Calculated properties

SiGe₇ (Pmm2), shear strain of +2.25% between the [100] and [010] directions; LDA (remark: without LO-TO splitting); highest phonon wavenumber at q = 0 (without LO–TO splitting) 397 1/cm
KLaZr₂O₆ (potassium lanthanum zirconium oxide) (P4/mmm), at 2.5 GPa; GGA-PBEsol; average volume per atom 13.7 Å3/atom
intermetallic Ni₂CoInBi (P3m1); SevenNet-0 (machine-learned potential) (remark: doubtful: it relaxed to a cell whose proportions differ from the given one's by over 8%); stiffness matrix element C44 15.97 GPa; VRH Poisson's ratio 0.395; speed of sound (longitudinal, polycrystalline) 3.305 km/s; transverse acoustic velocity vT in polycrystalline form 1.375 km/s; elastic Debye temperature θD 175.2 K
intermetallic Fe₃Co₅ (Pmm2); GGA-PBE; ΔHf -0.01 eV/atom